Calculated properties

When pyrrole adsorbed on bare Co(0001) (molecular adsorption, coverage 1.19 nm⁻²) is calculated with r2SCAN+rVV10, the min. d(C–Co), adsorbate C to surface Co is 2.08 Å, the min. d(N–Co), adsorbate N to surface Co is 2.02 Å, the largest Δr(C–N) upon adsorption is 0.073 Å, the largest Δr(C–C) upon adsorption is 0.060 Å and the largest Δr(N–H) upon adsorption is 0.010 Å.

We ran rev-vdW-DF2 on CH3CH(CH)NCH(ads) on CoAl(110) with Al/Co termination and found that its minimum bond length from adsorbed-species carbon to surface cobalt is 1.91 Å, its minimum bond length from adsorbed-species nitrogen to surface aluminum is 1.88 Å, its minimum bond length from adsorbed-species nitrogen to surface cobalt is 1.99 Å, its minimum bond length from adsorbed-species carbon to surface aluminum is 2.14 Å, its longest C-N bond length in the adsorbate is 1.48 Å and its longest C-C bond length in the adsorbate is 1.55 Å.

When CH2C(C)NC(ads) on CoSi(100) with Co/Si termination is calculated with rev-vdW-DF2, the minimum bond length from adsorbed-species carbon to surface cobalt is 1.77 Å, the minimum bond length from adsorbed-species carbon to surface silicon is 1.83 Å, the longest C-N bond length in the adsorbate is 1.42 Å, the longest C-C bond length in the adsorbate is 1.46 Å and the d_C–H of the adsorbed species is 1.09 Å.